Calculated properties

HSE gives AgCuZnSiTeS3 in P1 a calculated lowest direct bandgap of 2.32 eV and a calculated E_gap with SO coupling of 2.28 eV.
r²SCAN predicts that MgIn2SnN4 in I-42m has a mean atomic volume of 14.8 Å³ per atom.
r²SCAN+rVV10 predicts that a (110)-oriented surface of B2 ScRu has a work function φ of 4.24 eV.
r²SCAN gives LiMgAlF6 in P321 (gap: HSE06, wavelength: 589, thickness: 500) a calculated Kane energy at the minimum direct band gap of 1.91 eV.